First-principles data

LuNiFeO₄ (R3m), -1% biaxial strain in the (0001) plane | PBE | net moment 0.69 μB per atom
hexagonal close-packed nickel | r2SCAN | net moment 0.74 μB per atom [experiment: Ni (Fm-3m): saturation moment per atom 0.6 μB (bulk value)]
CoNi₃B₂ (Fmm2), +1% uniaxial strain along [001] | WC | net moment 0.13 μB per atom
AgCo (R3̄m) | PBEsol | net moment 0.87 μB per atom